Computed values

Crystal & Symmetry & Theory & E$_{f}$ [eV atom⁻¹] \\
\hline
Lu$_{3}$SbN & I4$_{1}$/amd & r2SCAN & -1.2 \\
LiFe$_{2}$F$_{7}$ & C2/c & PBE+U & -2.8 \\